Calculated properties

rev-vdW-DF2 run on (101)-oriented alpha-cristobalite SiO2 with 4.9 Q3 Si-OH surface sites per nm², band of the bend of CH bonded to two C and Hf (mixed with the C-C stretch of CH bonded to two C and Hf; the 2nd highest in wavenumber of 7 such; 2 modes per cell) at the reacting site after the step O-H* + Hf(MeCp)2Me(OMe) → O-Hf(MeCp)Me(OMe)* + MeCpH, simulation cell of 1.6 nm² (remark: such values missed their lab check in r2SCAN+rVV10; the product may have lower forms) finished: intensity-weighted centroid of the harmonic frequencies = 1230 cm^-1